Computed values

When tetragonal Sr<sub>2</sub>Cu in I4/mcm is calculated with DFT (r2SCAN), the calculated density is 3.719 g/cm3, the avg. NN distance r<sub>NN</sub> is 3.335 Å, the lattice constant a is 7.685 Å, the c-axis lattice parameter is 7.222 Å and the average distance from the Cu site to its 10 nearest neighbors is 3.391 Å.
We ran TM on orthorhombic LaInSe<sub>2</sub> in Pmn2<sub>1</sub> and found that its mean atomic volume is 26 Å³/atom.
When BaCdPt2Al in I-4m2 (on the lattice of BaCdPt2In) is calculated with r2SCAN+D3(BJ)-ATM, the average DOS within approximately ±0.2 eV of the Fermi level is 0.454 states/eV per atom.
We ran DFT (r2SCAN) on tetragonal RuAl<sub>3</sub> in P4/nmm and found that its average DOS within approximately ±0.2 eV of the Fermi level is 0.492 states/eV per atom.
When triclinic Ca<sub>2</sub>Si<sub>3</sub>GeO<sub>10</sub> in P-1 is calculated with DFT (r2SCAN), the ΔH<sub>f</sub> is -2.9 eV/atom.
We ran MACE-MPA-0 (machine-learned potential) on tetragonal Au<sub>2</sub>Cu<sub>2</sub>Sn in I4mm and found that its Hill shear modulus is 11.43 GPa, its VRH-averaged elastic modulus E is 33.03 GPa, its C11 is 102.8 GPa, its C12 is 99.99 GPa, its C13 is 96.48 GPa and its C33 is 111.2 GPa.
When tetragonal LaOs<sub>2</sub>Al<sub>2</sub>B in P4/mmm is calculated with DFT-PBEsol, the theoretical electronic band gap is 0.0 eV.
When rhombohedral vanadium(IV) selenide in R3m (at a pressure of 1 GPa) is calculated with HSE06+D3(BJ), the mean atomic volume is 18 Å³/atom.